Computed values

corundum-type Mg4Nb2O9, Mg–Nb antisite pair, charge: 0
functional: r2SCAN meta-GGA
energy to exchange two nearby atoms: 1.82 eV

C15 NbCo2 in Fd-3m, Co and Nb on each other's sites, charge: 0
functional: r2SCAN meta-GGA
energy to exchange two nearby atoms: 0.97 eV

YPdSn in No. 62, Pd–Sn antisite pair, charge: 0
functional: r2SCAN meta-GGA
energy to exchange two nearby atoms: 1.71 eV

Ba2SiSe4 in No. 11, Ba–Si antisite pair, charge: 0
functional: r²SCAN+rVV10
remark: ends as another defect, in which an exchanged atom lies far from the site that it was given
energy to exchange two nearby atoms: 5.30 eV

Gd2RuO6 in No. 15, Gd–Ru antisite pair, charge: 0
functional: r2SCAN meta-GGA
energy to exchange two nearby atoms: 2.65 eV

PdSbSe in No. 198, Pd–Sb antisite pair, charge: 0
functional: r2SCAN meta-GGA
energy to exchange two nearby atoms: 2.27 eV

Ba5Cr5O14 in No. 12, Ba–Cr antisite pair, charge: 0
functional: r²SCAN+U
remark: ends as another defect, in which an exchanged atom lies far from the site that it was given
energy to exchange two nearby atoms: 4.54 eV

CuC2N3 in No. 63, C–N antisite pair, charge: 0
functional: r²SCAN+rVV10
energy to exchange two nearby atoms: 1.80 eV

trigonal YOF, F–O antisite pair, charge: 0
functional: r2SCAN meta-GGA
energy to exchange two nearby atoms: 0.55 eV

La3Ni3Zn in No. 63, Ni–Zn antisite pair, charge: 0
functional: r2SCAN meta-GGA
energy to exchange two nearby atoms: 0.35 eV

ZrSnTe in No. 129, Sn–Te antisite pair, charge: 0
functional: r2SCAN meta-GGA
energy to exchange two nearby atoms: 1.77 eV

monoclinic Y2WO6, W–Y antisite pair, charge: 0
functional: r2SCAN meta-GGA
energy to exchange two nearby atoms: 2.60 eV